Simulation summary

According to r²SCANh, rhombohedral Sn2RbCsO3 (R-3m, No. 166) (+1.2% shear strain between [1-100] and [0001]) has a calculated smallest direct gap of 1.913 eV.
According to hybrid DFT (HSE06), rhombohedral Al3Ga3TlSb7 (R3m, No. 160) has a calculated smallest direct gap of 0.232 eV.
According to optB88-vdW, tetragonal InCuBa2O3S (P4/nmm, No. 129) has a calculated smallest direct gap of 0.442 eV.
At the CAM-B3LYP+SOC level, monoclinic C12H16ZnN2S8 (C2/m, No. 12) shows a calculated smallest direct gap of 5.029 eV.
At the TASK level, Cu3NbSe3Te (R3m) shows a calculated smallest direct gap of 2.121 eV.
According to HSE12, monoclinic GaAlS2Se (Cm, No. 8) has a calculated smallest direct gap of 2.568 eV.
At the DFT (r2SCAN) level, perovskite potassium zinc trifluoride (+2.4% biaxial strain in the (110) plane) shows a calculated smallest direct gap of 6.230 eV.
At the HSE06+D3(BJ) level, monoclinic C4H4N8O2 (P2_1/c, No. 14) (at 6 GPa) shows a calculated smallest direct gap of 3.360 eV.
At the SCAN0 level, chalcopyrite copper thiogallate (I-42d, No. 122) (-3% uniaxial strain along [110]) shows a calculated smallest direct gap of 3.141 eV. Measurements on unstrained CuGaS2 (I-42d) find a band gap of 2.53 eV.
At the hybrid DFT (HSE06) level, rhombohedral RbLuO2 (R-3m, No. 166) (on the lattice of LuAuO2) shows a calculated smallest direct gap of 1.530 eV.
According to Hartree-Fock, CsY5S8 (C2/m) (-3.6% biaxial strain in the (001) plane) has a calculated smallest direct gap of 9.420 eV.
According to GW (G0W0 from r²SCAN), rhombohedral In6BSb7 (R3, No. 146) has a calculated smallest direct gap of 0.382 eV.
At the AM05 level, orthorhombic TiYNO2 (I2_12_12_1, No. 24) shows a calculated smallest direct gap of 1.646 eV.
According to r²SCAN+D3(BJ), triclinic C14H12N2S4 (P-1, No. 2) has a calculated smallest direct gap of 0.891 eV.
At the hybrid DFT (HSE06) level, CdHg3S3Te (R3m) shows a calculated smallest direct gap of 0.519 eV.
At the hybrid DFT (HSE06) level, Y2O3 (Pbca) (on the lattice of In2O3) shows a calculated smallest direct gap of 6.462 eV. Experimentally, unstrained Y2O3 (Ia-3) has a band gap of 5.6 eV (approximate value).